First-principles data

Within DFT-r2SCAN, an O atom (bonded to 1 In and 2 Ga; 3.87 Å from the defect) at an O vacancy holding two H (charge +2; as one H on metal and a hydroxyl; the missing O was bonded to 2 In and 2 Zn; nearest metals Zn at 1.9 Å, Zn at 2.0 Å, In at 2.3 Å, In at 2.7 Å and Ga at 3.5 Å) in low-density amorphous InGaZnO₄ (5.24 g/cm³) (remark: not checked against measurements; a learned potential made the glass; without the cell's charged background, about 0.2 eV higher per unit of positive charge; with the core hole its sign may differ) is found to have an O 1s BE shift (initial state only) vs. mean O BE of the defect-free film of -0.10 eV and an initial-state O 1s core-level binding energy shift relative to the same atom in the defect-free structure of 0.12 eV.